When neutral V_Ge in Ga3La3Ge in Imm2 (35-atom supercell) is calculated with GGA-PBEsol, the density of states within about 0.4 eV of the Fermi level is 0.852 states/eV per atom.